Calculations on the reaction Y-O-H* + GaMe3 → Y-O-GaMe2* + CH4 (next cycle's ligand exchange; following O-H* + YCp3 → O-Y(C5H5)2* + CpH and then O-Y(C5H5)2* + H2O → O-Y(C5H5)(OH)* + CpH and then O-Y(C5H5)(OH)* + H2O → O-Y(OH)2* + CpH; the grafted Y is bonded to three O and one OH of the surface) on α-cristobalite SiO2(101) with a single-silanol surface concentration of 4.9 × 10¹⁴ cm⁻² (periodic cell with a 1.63 nm² cross section) with HSE06-D3(BJ)//r2SCAN+rVV10 with a ωB97M-V cluster correction (remark: r2SCAN+rVV10 missed its lab check on barriers; a surface group had already gained or lost an atom, unlike in the equation; the starting fragment isn't quite the equation's) yield an activation barrier (from the adsorbed state) of 1.59 eV, a transition-state energy (relative to the separated reactants) of 0.13 eV and a reverse barrier (from the adsorbed products) of 1.66 eV.